First-principles data

* tetragonal TiPbAg₂O₄ (I4̄m2): MACE-MPA-0 (machine-learned potential) mean atomic volume 14.3 A^3/atom
* orthorhombic NbTaO₅ (Pmc2₁): DFT-r2SCAN a-axis lattice constant 3.557 Å, unit-cell edge length b 12.12 Å, c-axis length 5.599 Å, density 4.868 g/cm^3, average nearest-neighbour interatomic distance 1.855 Å, min. O–1NN distance 1.794 Å
* orthorhombic Ta₂Ba₂O₇ (Imma): DFT-r2SCAN maximum first-shell bond length around tantalum 2.037 Å
* L21 Ni₂MnGe: DFT-PBEsol mean atomic volume 11.7 A^3/atom
* cubic PdPtSi (F4̄3m): PET-OMat-S (machine-learned potential) B_0 172 GPa
* orthorhombic SnRe₄Y₂GeC₂ (Amm2): DFT-PBEsol calculated energy gap 0.00 eV
* Sn2ZrPtS4Se4, sheet, +3% uniaxial strain in its plane, at right angles to a shortest lattice vector: PBE0@PBE calculated energy gap 1.57 eV
* Fe8PtNi3 (P-3m1), -1.5% uniaxial strain along [0001]: EAM (force field) E_strain 1.955 meV atom⁻¹, applied uniaxial stress (σ > 0 for tension) -3.611 GPa